Calculated properties

dimer-reconstructed Si(100)-(2×1) surface with each dimer atom capped by one Cl, etch step (*Si)2CCl2 + Cl(g) → (*Si)CCl3 + *Si• (Cl• breaking the C-Si back bond, from the C side; once the site has reacted with 1 Cl2; C in place of the reacting Si atom), 1.18 nm² cell; r²SCAN+rVV10 (remark: not checked against measurements; includes the strain of a crowded layer; other bonds change too; without the halogen atom's spin-orbit coupling); energy of the product relative to the separated reactants: -2.75 eV
dissociation step *SiH(CH3)3 → *SiH(CH3)2 + *CH3 on the (111) facet of Pt; r²SCAN+rVV10//rev-vdW-DF2 (remark: not checked against measurements); ΔE_rxn (species adsorbed separately): -1.19 eV
reaction Zr(CH3NCH2)(N(CH3)2)* → Zr(N(CH3)2)* + CH3NCH2* on Al-terminated D023-ZrAl3(110); rev-vdW-DF2 (remark: this method puts whole depositions too far uphill); ΔE_rxn (species adsorbed separately): 0.96 eV
otherwise adsorbate-free InN(10-10) surface, reaction GaCl2* → GaCl* + Cl* (decomposition of an adsorbed fragment; the group's Cl moves to a surface In atom that is three or more bonds from its site, and its Ga atom bonds to a surface N atom that is two bonds from its site) at two bonded surface atoms (In-H and N-GaCl2), 1.61 nm² cell; RPBE//r²SCAN+rVV10 (remark: not checked against measurements; the initial surface has a lower form; the surface rearranged as it relaxed); reaction energy (ΔE_rxn): -0.46 eV
the reaction H2O* + Cl* → HCl* + OH* on Al/Ru-terminated RuAl(110); rev-vdW-DF2 (remark: not checked against measurements); ΔE_rxn (species adsorbed separately): 0.74 eV
reaction HN(CH3)2* → N(CH3)2* + H* on Al-terminated γ-TiAl(110) precovered with 17.5 Al per nm², 1.37 nm² cell; rev-vdW-DF2 (remark: not checked against measurements); ΔE_rxn (species adsorbed separately): -0.38 eV
reaction Hf(N(CH3)2)2(NH2)(Cp)* → Hf(N(CH3)2)(NH2)(Cp)* + N(CH3)2* on Hf/N-terminated HfN(100); RPBE//rev-vdW-DF2 (remark: this method puts whole depositions too far uphill); ΔE_rxn (species adsorbed separately): -0.73 eV
reaction CuH* + H* → Cu* + H2* on Al/Cu-terminated η2-CuAl(001) (axes b < c < a); optB88-vdW//rev-vdW-DF2 (remark: this method puts whole depositions too far uphill); ΔE_rxn (species adsorbed separately): 0.92 eV
surface reaction HCOOH(ads) + Br(ads) → HCOO(ads) + HBr(ads) on Mo(321) bearing 6.3 preadsorbed Br per nm², 1.11 nm² cell; optB88-vdW//rev-vdW-DF2 (remark: not checked against measurements); ΔE_rxn (species adsorbed separately): 0.84 eV
LaAlO3 with an amorphous structure, reaction Al-O + H2 → Al-H + H-O of one molecule with one Al-O bond, at one 1.78 Å bond picked for a low transition state, with the attacked Al bonded to 4 O, and the leaving O to 3 Al and 1 La at angles of 91°, 92° and 175° to the bond; r²SCAN on r²SCAN+rVV10 geometries (remark: the same calculation in r2SCAN+rVV10 missed its lab check on reaction energies; a learned potential made the glass; other bonds change too; the search is unsure in glasses with a metal; the attacked bond doesn't fully break); reaction energy ΔE referenced to the isolated molecule and the bare glass, negative if favorable: 0.61 eV
the reaction AlH2(Cp)* → AlH2* + (Cp)* on Al-terminated NiAl(100); rev-vdW-DF2 (remark: this method puts whole depositions too far uphill; an adsorbate's ring lies on the surface, and has nearly left its metal); ΔE_rxn (species adsorbed separately): -0.41 eV
Ta(110) with a terrace F density of 7.3 per nm², etch step *TaOF + *F → TaOF2(g) (the Ta is an adatom, and takes F from the terrace), 1.23 nm² cell; rev-vdW-DF2//r²SCAN+rVV10 (remark: not checked against measurements; its electronic state is in doubt; the open-shell product is less sure); ΔE_rxn including desorption of the products: 4.30 eV
α-AlF3(01-12) at the hexacoordinated surface site, ligand transfer F* + AlCl(CH3)2 → CH3* + AlFCl(CH3), which hands CH3 to a top Al atom (originally bonded to 6 F; already with 1 CH3 in place of as many F), 1.92 nm² cell; ωB97M-V//r²SCAN+rVV10 (remark: not checked against measurements; the product has a lower form); reaction energy at infinite separation of both reactants and products: 2.12 eV; E_des of the gaseous product: 2.61 eV
reaction Cu(P(CH3)3)(Cp)* → Cu(cyclo[CCHCHCHCH])(P(CH3)3)* + H* on Cu(111); r²SCAN+rVV10//rev-vdW-DF2 (remark: this method puts whole depositions too far uphill; an adsorbate's ring lies on the surface, and has nearly left its metal); ΔE_rxn (species adsorbed separately): -0.09 eV
the reaction NH3* + Cl* → NH2* + HCl* on Si-terminated Mo5Si3(110); rev-vdW-DF2 (remark: not checked against measurements); ΔE_rxn (species adsorbed separately): 1.05 eV
reaction HCOOH* → HCO* + OH* on Rh(211) precovered with 1.7 (MeCp) per nm², 1.78 nm² cell; rev-vdW-DF2 (remark: not checked against measurements; the layer rearranges into a lower form than its reference; the layer has a lower arrangement that the search missed); ΔE_rxn (species adsorbed separately): -0.59 eV
amorphous SiO2 with a surface OH concentration of 4.1 × 10¹⁴ cm⁻², etch step (*O)2SiF2 + HCl(g) + NH3(g) → (*O)SiClF2 + *OH + NH3(g) (HCl breaking the Si-O back bond, with NH3 as the proton's relay; once the site has reacted with 1 HF), at the Si that starts bonded to F at 1.57, F at 1.58, O at 1.60 and O at 1.61 Å, whose 1.61 Å bond breaks, 1.45 nm² cell; HSE06-D3(BJ)//r²SCAN+rVV10 with a ωB97M-V cluster correction (remark: not checked against measurements; one patch of a glass that a learned potential made; one site of one small amorphous model; the product is barely a minimum; the surface is metastable, as it has a lower form); final-state energy relative to the separated reactants (products still adsorbed): -0.60 eV; desorption energy of the gas-phase product: 0.54 eV
the reaction Al(CH2CHCH2)(C2H5)* → Al(CH2CHCH2)* + C2H5* on Al-terminated Ni2Al3(10-11); rev-vdW-DF2 (remark: this method puts whole depositions too far uphill); ΔE_rxn (species adsorbed separately): -0.16 eV
HfBr4_ad + H_ad → HfBr3_ad + HBr_ad on HfSi(210) (Si-terminated, b < c < a); r²SCAN+rVV10//rev-vdW-DF2 (remark: this method puts whole depositions too far uphill); ΔE_rxn (species adsorbed separately): 1.48 eV
As2Se3 with an amorphous structure, reaction As-As + H2 → As-H + H-As of one molecule with one As-As bond, at one 2.54 Å bond picked for a low product, with the attacked As bonded to 2 Se and 1 As, and the leaving As to 2 Se and 1 As at angles of 84° and 114° to the bond; rev-vdW-DF2 on r²SCAN+rVV10 geometries (remark: the same calculation in r2SCAN+rVV10 missed its lab check on reaction energies; a learned potential made the glass); reaction energy ΔE referenced to the isolated molecule and the bare glass, negative if favorable: 0.27 eV
splitting of adsorbed C2 into 2 adsorbed carbon atoms on the (100) surface of iridium; rev-vdW-DF2 (remark: not checked against measurements); ΔE_rxn (species adsorbed separately): -1.23 eV
β-Si3N4(0001) with NH2 and NH coverages of 6.0 and 6.0 nm⁻², etch step (*N)2(*NH)Si(SH) + HF(g) → (*N)2SiF(SH) + *NH2 (HF breaking the Si-N back bond (to *NH)), 1.50 nm² cell; HSE06-D3(BJ)//r²SCAN+rVV10 with a ωB97M-V cluster correction (remark: not checked against measurements; the path runs on past a lower adduct); energy change on forming the product from the separated reactants: 1.42 eV
reaction SiH2Cl2* → SiHCl2* + H* on Si-terminated NbSi2(10-12) precovered with 7.8 CH3O per nm², 1.53 nm² cell; rev-vdW-DF2 (remark: not checked against measurements; the surface itself rearranges; an adsorbed state may be short-lived; it may split as it lands); ΔE_rxn (species adsorbed separately): 0.72 eV
Si0.5Ge0.5(100)-2×1 capped with one F per dimer atom, etch step F2(g) → F (on a further Ge) + F (on the site's own Ge), with none of the surface's bonds parted, though Si-Ge is stretched to 2.9 Å (the first reaction of F2 near the Ge-Si dimer bond of (*Ge)2(*SiF)GeF), 1.22 nm² cell; RPBE//r²SCAN+rVV10 (remark: not checked against measurements; a structure isn't fully relaxed; its electronic state is in doubt; one random arrangement of the alloy); energy of the product relative to the separated reactants: -3.65 eV
reaction N2H4* → 2 NH2* on Ru(0001) precovered with 1.3 dmbd per nm², 1.59 nm² cell, dmbd: 2,3-dimethylbutadiene; RPBE//rev-vdW-DF2 (remark: not checked against measurements); ΔE_rxn (species adsorbed separately): -1.60 eV
Cl loss from adsorbed SiHCl3 to give SiHCl2* and Cl* on the Co/Si termination of CoSi(100) after preadsorption of 4.3 PF3/nm², 1.17 nm² cell; rev-vdW-DF2 (remark: not checked against measurements; an adsorbed state may be short-lived); ΔE_rxn (species adsorbed separately): -0.45 eV
C2H5* → C2H4* + H* on the Si/Ti-terminated C54-TiSi2(131) surface (lattice parameters a < b < c); r²SCAN+rVV10//rev-vdW-DF2 (remark: not checked against measurements); ΔE_rxn (species adsorbed separately): 0.18 eV
decomposition of adsorbed cyclo[C(CH3)(SiH2)CHCHCHCH] into the adsorbates cyclo[C(CH3)(SiH)CHCHCHCH] and H on ScSi(010) terminated by Sc and Si (unit cell with c < a < b); RPBE//rev-vdW-DF2 (remark: not checked against measurements); ΔE_rxn (species adsorbed separately): -0.07 eV
Si32P4O74 model of phosphosilicate glass with one phosphorus atom per eight silicon atoms, reaction P=O + HCl → P(Cl)-OH of one molecule with one P=O bond, at one 1.45 Å bond picked for a low transition state, with the attacked P bonded to 4 O, and the double bond's O to 1 P; PBE0-D3(BJ) on r²SCAN+rVV10 geometries (remark: the same calculation in r2SCAN+rVV10 missed its lab check on reaction energies; the glass is a bond-switching model); reaction energy ΔE referenced to the isolated molecule and the bare glass, negative if favorable: 0.72 eV
otherwise adsorbate-free AlSb(110) surface, reaction C2H5* + H* → C2H6(g) (recombinative desorption) at two top atoms that face each other across a trough (Al-C2H5 and Sb-H), 1.61 nm² cell; r²SCAN+rVV10 (remark: not checked against measurements); overall reaction energy, products separated: -0.53 eV; reaction energy ΔE before by-product desorption, products adsorbed: -0.79 eV; product desorption energy: 0.26 eV
reaction Ti(CH3CH(CH3)O)3(CH3C(CH3)O)* → Ti(CH3CH(CH3)O)3* + CH3C(CH3)O* on Si/Ti-terminated Ti5Si3(0001); rev-vdW-DF2 (remark: this method puts whole depositions too far uphill; the program warned about an electronic state); ΔE_rxn (species adsorbed separately): -1.63 eV
elementary step *Zn(C2H5)2F + *WOF3 → *WO(C2H5)F3 + *Zn(C2H5)F on the W(110) surface; rev-vdW-DF2 (remark: this method puts whole depositions too far uphill; an adsorbate has partly split); ΔE_rxn (species adsorbed separately): 0.12 eV